DFT results

1. orthorhombic BaAs (Immm): r2SCAN+rVV10 unsigned quadrupole coupling constant (QCC) of As 218 MHz, highest zero-field quadrupole resonance frequency of the As nuclei 109 MHz
2. rhombohedral Ba$_{7}$Zr(BO$_{3}$)$_{6}$ (R$\bar{3}$): r2SCAN meta-GGA K$_{0}$ 58 GPa
3. trigonal RhIr$_{2}$Si$_{2}$ (P$\bar{3}$m1): r2SCAN meta-GGA free-carrier plasma energy without interband screening 6.17 eV, lowest bare plasma energy over all polarisations 5.51 eV, lowest bulk plasmon energy 22.07 eV, absorptance averaged over the solar spectrum in the opaque limit 43 %, VLT (10 nm film) 27 %, bandwidth of hyperbolic dispersion 0.00 eV
4. orthorhombic YNiRh (Imma): r2SCAN meta-GGA avg. Bader vol. (Y) 14.4 Å³, avg. Bader vol. (Ni) 14.7 Å³, avg. Bader vol. (Rh) 19.7 Å³